[Boltzmann equation in r2SCAN, with Ag's mass set to 23] silver zinc gallium telluride (AgZnGaTe3) (Cm, monoclinic), temperature: 300, mass of: Ag, mass: 23.0: wave-like tunneling fraction of the lattice thermal conductivity at 300 K from the Boltzmann transport equation in r2SCAN with the mass of one element altered = 1.01 %, four-phonon contribution to the total scattering rate of heat-carrying phonons at 300 K with one element's mass modified (BTE, r2SCAN) = 25.1 %, mean free path above which phonons carry half of the heat at 300 K (Boltzmann transport equation, r²SCAN, altered mass for one element) = 108.0 nm, r2SCAN phonon thermal conductivity in the a direction at 300 K from Boltzmann transport theory with one element's mass artificially altered = 5.37 W/(m K), b-axis lattice thermal conductivity at 300 K (BTE, r2SCAN) with the atomic mass of one element changed = 6.46 W/(m K), c-axis lattice thermal conductivity at 300 K from the Boltzmann transport equation in r2SCAN with the atomic mass of one element altered = 4.98 W/(m K)
[Meep, on r2SCAN] Ho4AsS3 (Pm-3m, cubic): extinction ratio of the wire grid at 365 nm = 8.4 dB, wire-grid polarizer transmittance at 365 nm = 74 %
[DFT-r2SCAN] La-Pd-Al compound La3Pd6Al2 (Im-3m, cubic): modulus of rigidity = 37 GPa, modulus of elasticity = 97 GPa
[Boltzmann equation in r2SCAN] calcium aluminum oxide (Ca3Al2O6) (I4/mmm, tetragonal): r2SCAN BTE coherent share of κ_lat at 300 K = 10.89 %, highest-to-lowest directional ratio of lattice thermal conductivity κl at 300 K obtained by solving the BTE with r2SCAN force constants = 1.81, lowest directional κL at 300 K (r2SCAN, phonon BTE) = 4.68 W/(m K), mean relative spectral width of the phonon modes at 300 K from Boltzmann transport theory at the r²SCAN level = 2.65 %, lattice thermal conductivity (κxx + κyy + κzz)/3 at 300 K in r2SCAN = 7.22 W/(m K)
[r2SCAN+U, with HSE06's ε∞] potassium gadolinium copper oxide (KGdCuO3) (C2/m, monoclinic): εs = 11.3
[DFT-r2SCAN] K3Nb3O12B2 (P31m, trigonal): bulk modulus B = 125 GPa
[r2SCAN with the coupling to phonons] nickel indium arsenide (Ni7InAs2) (I4/mmm, tetragonal): γ (r2SCAN, with SOC correction if any) = 18.50 mJ/(mol K²)
[HSEsol] cesium telluride (Cs2Te) (Pnma, orthorhombic): εs = 8.6
[r2SCAN+rVV10] ordered GaTe0.25Se0.75 (P6_3mc, hexagonal): wavenumber of the lowest optical phonon at the Γ point = 12 cm⁻¹, max. Gamma-point phonon frequency (incl. LO/TO splitting) = 303 cm⁻¹, static dielectric constant perpendicular to the layers = 6.54
[r2SCAN with independent particles and HSE06's gap] BaAu2GeSe4 (I222): spread in the absorption edge across light polarizations = 0.03 eV, high-frequency dielectric constant ε∞ in the independent-particle approximation = 6.90, maximum theoretical power conversion efficiency (PCE) of a solar absorber layer 30 nm thick = 3.4 %, absorption coefficient at 589 nm = 0.26 per μm
[DFT-r2SCAN] thulium molybdenum oxide (TmMoO4) (C2/c, monoclinic) (remark: 4f moments left out): net magnetization = 0.00 μ_B/atom
[r2SCAN+rVV10] wittichenite-type Cu3SbS3: calculated direct band gap = 1.36 eV [measured: Cu3SbS3 (I-43m): band gap = 1.0 eV (approximate)]
[r2SCAN+rVV10] SnZnCu2Te3S (Cm, monoclinic): mean atomic volume = 25.8 A^3/atom
[r2SCAN with independent particles and HSE06's gap] calcium tin oxide (CaSn2O5) (Pbam, orthorhombic): Abbe number (νd) = 35.3, spread in the absorption edge across light polarizations = 0.11 eV, high-frequency dielectric constant ε∞ in the independent-particle approximation = 3.49, maximum theoretical power conversion efficiency (PCE) of a solar absorber layer 500 nm thick = 0.0 %, absorption coefficient at 589 nm = 0.00 per μm
[r2SCAN+rVV10] KCaAg2Te4 (I4mm): heat of formation = -0.77 eV per atom
[DFT-r2SCAN] barium yttrium copper telluride (BaYCuTe3) (Cmcm, orthorhombic), (1 3 0) facet: ionization energy = 4.22 eV